Simulation summary

compound, symmetry, system, theory, remark, result
VSe2, -, "sheet, under +1.5% of biaxial strain in its plane", HSE06, not the ground state, largest spin moment on one atom 1.330 μB
ordered W0.75Mo0.25Si2, P2/m, "neutral missing W atom (site 2 of 2), calculated in a cell of 24 atoms", r²SCAN, -, density of states within about 0.4 eV of the Fermi level 0.090 states/eV per atom
SnSeTe, -, sheet, PBE, -, work function 5.22 eV
vacancy-ordered double perovskite Cs2SnCl6, -, -, PBE, -, energy of formation -1.56 eV per atom
C49-TiSi2, -, "(001) slab, 5.3 Å thick film", PBEsol, -, density of states within about 0.2 eV of the Fermi level 0.452 states/eV per atom
BaSnS2, -, "(010) film, about 12 Å thick, with calcium in place of the outermost barium", HSE06@PBE, -, calculated smallest direct gap 2.488 eV
ZrSc5VTe2, Amm2, -, r²SCAN, -, density 5.062 g/cm³; mean distance to the nearest neighbour 2.862 Å; lattice constant a 3.980 Å; lattice constant b 13.40 Å; lattice constant c 7.656 Å; mean distance from Zr to its 2 nearest neighbours 2.676 Å
AuIn, -, "(110) film, about 8 Å thick, with Cu for the outermost Au", PBE, doubtful, density of states within about 0.2 eV of the Fermi level 0.385 states/eV per atom
TiTaAl4, Amm2, "neutral interstitial H, calculated in a cell of 36 atoms", PBE, -, density of states within about 0.4 eV of the Fermi level 0.445 states/eV per atom
KSn2Cl5, I4/mcm, -, PBEsol, doubtful: it includes the strain energy of another functional's geometry, energy of formation -1.32 eV per atom
GaAlO3, Cc, "N substituting for O (next to 1 Al and 2 Ga), substituted fraction x = 1/24", PBE+D3(BJ), -, net spin moment of the cell 1 μB; largest spin moment on one atom 0.547 μB
ordered AlP0.5As0.5, R-3m, -, r²SCAN, doubtful: it includes the strain energy of another functional's geometry, energy of formation -0.32 eV per atom
ordered Sn0.5Ge0.5O2, Cmmm, "(100) slab, 12.9 Å thick film", PBEsol, -, surface energy 1.16 J/m²
Ga2Al2SbPAs2, Fmm2, "neutral missing P atom, 32-atom supercell, referenced to the pure elements", LDA, doubtful: it includes the strain energy of another functional's geometry, defect formation energy 3.56 eV
Bi2Te3, -, "neutral Bi vacancy in a sheet, 35-atom cell", PBEsol, -, net spin moment of the cell 1 μB; largest spin moment on one atom 0.114 μB
Mn3Ge, P6_3/mmc, "(0001) slab, 6.2 Å thick film", PBEsol, doubtful, density of states within about 0.2 eV of the Fermi level 0.882 states/eV per atom; spin polarisation near the Fermi level -34.76 %; largest spin moment on one atom 2.135 μB